DFT results

crystal & symmetry & case & theory & isotropic ¹⁴N hyperfine coupling a [MHz] & axial ¹⁴N hyperfine coupling b (A∥ = a + 2b) [MHz] & quadrupole coupling eQVzz/h of ¹⁴N [MHz] & net spin on the atom (in its Voronoi cell) [electrons] \\
\hline
wurtzite AlN & - & Ga(Al)-Vac(Al) pair, charge 0, spin 3/2, about Cs symmetry, nucleus: N with 2 Al at 1.86 Å and 1 Ga at 1.92 Å, 3.44 Å from the atom with the most spin & DD-PBE0 on HSE06 geometries & 11.5 & 10.7 & 4.19 & 0.695 \\
zinc-blende BN & - & Mn(B), charge -1, spin 5/2, about Td symmetry, nucleus: N with 4 B at 1.54 to 1.57 Å, 3.99 Å from the atom with the most spin, mean of 12 alike & PBEsol on HSE06 geometries & 1.28 & 0.18 & -0.49 & 0.010 \\
wurtzite GaN & P6_3mc & Mn(Ga)-P(N) pair, charge +1, spin 3/2, about Cs symmetry, nucleus: N with 1 Mn at 1.89 Å and 3 Ga at 1.98 to 1.99 Å, 1.89 Å from the atom with the most spin & PBEsol on HSE06 geometries & -2.22 & -1.51 & 0.69 & 0.014 \\